DFT results

VTa3CN3 in P3m1, at the lattice parameters of VW3CN3 by DFT-HSE06 -> theoretical band gap 0.0 eV